First-principles data

zinc-blende InAs (space group F-43m), vacancy on As's site, charge +1, no free-carrier scattering, 1e20 defects/cm³, 300 K, relaxation-time approximation
functional: PBEsol (partly with r2SCAN force constants) + T-matrix and Boltzmann transport
remark: the same calculation in r2SCAN missed its lab check on dopants that give free carriers; the defect's scattering is probably a little low; the host's gap nearly or wholly closes in this functional; a lower structure may have been missed; this charge state may not be the stable one
phonon frequency (below which 50% of the heat is carried): 0.67 THz
phonon mean free path (below which 50% of the heat is carried): 220 nm

H-terminated Si(100)-(2×1), one H per dimer atom, etch step (*Si)2(*SiH)SiF + F2(g) → (*Si)(*SiH)SiF2 + *SiF (F2 breaking the Si-Si back bond), periodic surface cell, 1.18 nm² in area
functional: ωB97M-V//r2SCAN+rVV10
remark: not checked against measurements
reaction energy (from the separated reactants to the product): -7.40 eV

Si (Fd-3m) with C on 0.781% of the Si sites (3.9×10²⁰ cm⁻³), periodic array of neutral dopants, at the undoped r2SCAN lattice, no spin-orbit coupling
functional: TASK on r2SCAN geometries
remark: not checked against measurements
dopant scattering potential for electrons (rms matrix element times cell volume, between states 0.58 Å⁻¹ apart and 0.04 eV from the band edge): 43 eV Å³

amorphous multicomponent oxide with In, Ga and Zn cations in a mole ratio of 1:1:4, Zn atom (with a share of the trapped electrons; neighbours O at 1.94, 2.02 and 2.26 Å; nearest metal Ga at 2.62 Å; 1.51 Å from the defect) at an O vacancy (charge 0; the missing O was bonded to 1 In, 1 Ga and 1 Zn; nearest metals Ga at 1.4 Å, Zn at 1.5 Å, In at 2.8 Å, Ga at 3.3 Å and Zn at 3.5 Å)
functional: HSE06 on r2SCAN geometries
remark: such values missed their lab check; a learned potential made the glass
quadrupole coupling C_Q of ⁶⁷Zn: 25.7 MHz
field-gradient asymmetry η: 0.69

clean NiSi(010) surface (indexed in Pnma with b as the shortest axis), Si atom (in SiH2; bonded to 2 H, and to 2 Si of the surface) of reacted SiH2I2 (split into SiH2 (on Ni and Si), I (on Ni) and I (on Si)), coverage = 0.89/nm2
functional: r2SCAN+rVV10
remark: the thin slab distorts; the surface is metastable, as it has a lower form; other products may be lower
shortest bond length Si-H: 1.49 Å
longest bond length Si-H: 1.58 Å
shortest bond length Si-Si (to the surface): 2.38 Å
longest bond length Si-Si (to the surface): 2.39 Å
height above the adsorbate-free surface's top heavy atom: 1.6 Å

reaction Mo(Cp)* → Mo(cyclo[CCHCHCHCH])* + H* on Mo(321)
functional: harmonic transition-state theory on RPBE//rev-vdW-DF2
log10 of the forward rate constant in s⁻¹ (200 °C): 8.9
log10 of the forward rate constant in s⁻¹ (300 °C): 9.7
log10 of the forward rate constant in s⁻¹ (400 °C): 10.3
log10 of the backward rate constant in s⁻¹ (300 °C, per site at unit coverages): 3.9

porous organosilicate glass (SiCOH) with two methyl groups to three Si (modelled as Si27C18O45H54), reaction Si-O + HCl → Si-Cl + H-O of one molecule with one Si-O bond, at one 1.62 Å bond picked as typical, with the attacked Si bonded to 3 O and 1 C, and the leaving O to 2 Si at an angle of 141° to the bond
functional: PBE0-D3(BJ) on r2SCAN+rVV10 geometries
remark: the glass is a bond-switching model
computed gap of the cell at Γ (before the molecule comes): 7.82 eV
computed gap of the cell at Γ (with the molecule beside it, before it reacts): 7.87 eV
computed gap of the cell at Γ (at the transition state): 7.02 eV
computed gap of the cell at Γ (in the product): 7.71 eV

amorphous InGaZnO4 with a low mass density of 5.53 g cm⁻³, Ga atom (with a share of the trapped electrons; neighbours O at 1.86, 1.91 and 1.91 Å; nearest metal Zn at 2.49 Å; 1.87 Å from the defect) at an O vacancy (charge 0; the missing O was bonded to 1 Ga and 2 Zn; nearest metals Zn at 1.7 Å, Ga at 1.9 Å, Zn at 2.5 Å, Zn at 3.3 Å and Ga at 3.8 Å)
functional: HSE06 on r2SCAN geometries
remark: such values missed their lab check; a learned potential made the glass; it may ionize in a larger cell
quadrupole coupling C_Q of ⁷¹Ga: -16.4 MHz
field-gradient asymmetry η: 0.35

zinc-blende GaAs, ruthenium interstitial (Ru_i), lowest-energy structure taken separately for each charge
functional: DFT-r2SCAN
transition level above valence band (+1/0): 0.38 eV
pressure coefficient of the transition level's height above the valence band (+1/0): 12 meV/GPa
pressure coefficient of the transition level's depth below the conduction band (+1/0): 99 meV/GPa

bond-breaking step that turns adsorbed SiCl2I2 into adsorbed SiCl2I plus iodine adatom on Co/Si-terminated CoSi(100)
functional: optB88-vdW//rev-vdW-DF2
remark: the same calculation in rev-vdW-DF2 missed its lab check
energy of the transition state relative to the gas-phase reactant: -1.38 eV

Al7ScN8 (space group Cm, monoclinic), beryllium-on-aluminum substitution (Be_Al), ordered alloy, Wyckoff position 2a, coordinated by 4 N at an average distance of 1.91 Å
functional: DD-RSH-CAM
distance from the Be atom to its nearest neighbour, N (charge +1): 1.76 Å
displacement of the Be atom from the lattice site (charge +1): 0.34 Å
distance from the Be atom to its nearest neighbour, N (charge 0): 1.69 Å
displacement of the Be atom from the lattice site (charge 0): 0.59 Å
distance from the Be atom to its nearest neighbour, N (charge -1): 1.79 Å
displacement of the Be atom from the lattice site (charge -1): 0.04 Å

gaseous Co(CO)2(NO), name: dicarbonyl(nitrosyl)cobalt
functional: ωB97M-V//ωB97X-D3(BJ)
remark: spin-contaminated
change in the anion's energy on relaxing from the neutral's geometry: -0.42 eV